Within TM, CoPt5Ni4 [P4/mmm] (remark: doubtful: it includes the strain energy of another functional's geometry) is found to have an energy of formation of -0.10 eV per atom. Within r2SCAN, Hf₄Cu₃AgGe₈ [I4̄2m] is found to have an energy of formation of -0.37 eV per atom. AgAuCu₂In₈ [I4/mmm] was studied in SCAN (remark: doubtful: it includes the strain energy of another functional's geometry), where its energy of formation equals -0.15 eV per atom. Sc3HfCu2 [P4/mmm] was studied in r2SCAN+SOC (remark: doubtful: it includes the strain energy of another functional's geometry), where its energy of formation equals -0.17 eV per atom. Sc2PdSi2 [P4/mbm] was studied in TM (remark: doubtful: it includes the strain energy of another functional's geometry), where its energy of formation equals -0.99 eV per atom. C14 Laves phase URe₂ was studied in HSE06 (remark: doubtful: it includes the strain energy of another functional's geometry), where its energy of formation equals 0.01 eV per atom. CoNiSi₂ [Pmc2₁] was studied in r2SCAN, where its energy of formation equals -0.47 eV per atom. RbNa₂Bi [Pmmn] was studied in LDA (remark: doubtful: it includes the strain energy of another functional's geometry), where its energy of formation equals -0.40 eV per atom. Within LDA, Co3RhCu4Al8 [Imm2] (remark: doubtful: it includes the strain energy of another functional's geometry) is found to have an energy of formation of -0.52 eV per atom. MoCrC₂ [P6₃/mmc] was studied in SevenNet-0 (machine-learned potential), where its energy of formation equals 0.03 eV per atom. Ta₂ZnCl₆ [C2/m] was studied in LDA (remark: doubtful: it includes the strain energy of another functional's geometry), where its energy of formation equals -1.27 eV per atom. Within MACE-MPA-0 (machine-learned potential), Rb₈K₄As₃P [Imm2] is found to have an energy of formation of -0.27 eV per atom. Ni2Al5 [C2/c] was studied in PET-OMat-S (machine-learned potential), where its energy of formation equals -0.41 eV per atom. BiInTeS₂ [Pm] was studied in SCAN+rVV10, where its energy of formation equals -0.39 eV per atom. Within SevenNet-l3i5 (machine-learned potential), Pb₄SnTe₅ [Immm] is found to have an energy of formation of -0.39 eV per atom. Within PBEsol, CdHgMgO₃ [Cc] is found to have an energy of formation of -1.33 eV per atom.